Hf<sub>2</sub>ZrSe<sub>5</sub>Te (space group Cm), (100) biaxial strain, ε = +3% by PBE+D3(BJ) (remark: doubtful) → density of electronic states g(E) within roughly 0.2 eV on either side of the Fermi level 0.065 states/eV per atom
HfZr<sub>2</sub>TiO<sub>8</sub> (space group Pm), uniaxial [100] strain of +1.2% by DFT (PBEsol) → mean atomic volume 19.7 A^3/atom
Pb<sub>2</sub>HfSnO<sub>6</sub> (space group P4mm), (001) biaxial strain, ε = -1% by DFT (PBEsol) → cell length a 4.064 Å, cell length c 8.309 Å, theoretical density 9.773 g/cm3, mean nearest-neighbour distance 2.130 Å, shortest Sn–X distance (X in the first shell) 2.000 Å, longest Sn–neighbour distance in the first coordination sphere 2.137 Å
Ga<sub>2</sub>Al<sub>3</sub>P<sub>4</sub>As (space group R3m) by DFT (PBEsol) → B<sub>0</sub> 83 GPa
Rb5NaSe3 (space group P-62m) by HSE06 hybrid DFT → calculated E<sub>g</sub>^dir 1.879 eV
YIn<sub>2</sub>GaO<sub>6</sub> (space group R3) by MACE-MPA-0 (machine-learned potential) → G<sub>VRH</sub> 62.19 GPa, Hill-averaged Young's modulus 164.7 GPa, elastic modulus C<sub>11</sub> 266.4 GPa, elastic modulus C<sub>12</sub> 135.6 GPa, elastic modulus C<sub>13</sub> 102.0 GPa, elastic modulus C<sub>33</sub> 209.6 GPa
PbSnO<sub>2</sub> (space group P4mm) by PBEsol+D3(BJ) (remark: without LO-TO splitting) → highest optical phonon frequency at Γ 446 cm⁻¹
fluorite-type CoSi2 (space group Fm-3m), -2.25% biaxial strain in the (111) plane by GFN1-xTB (tight binding) → softest optical mode frequency at q = 0 (negative if unstable) 317.7 cm⁻¹
TaCoIr (space group Imma) by DFT (PBEsol) → mean atomic volume 14.0 A^3/atom
Nb<sub>4</sub>VN<sub>5</sub> (space group I4/mmm) by MACE-MPA-0 (machine-learned potential) → elastic modulus C<sub>44</sub> 54.54 GPa, Poisson's ratio (Voigt–Reuss–Hill average) 0.351, longitudinal acoustic velocity (polycrystalline average) 7.095 km s⁻¹, shear sound speed (polycrystalline) 3.396 km s⁻¹, Debye temperature derived from elastic moduli 517.4 K
In (space group Im-3m) by DFT (PBE) → theoretical density 6.978 g/cm3, mean nearest-neighbour distance 3.286 Å, cell length a 3.795 Å, d<sub>min</sub>(In–any atom) 3.286 Å; vs observed: In (distorted fcc, I4/mmm): density 7.3 g/cm³
BiSbTe<sub>3</sub> (space group Cc) by mBJ → calculated energy gap 0.15 eV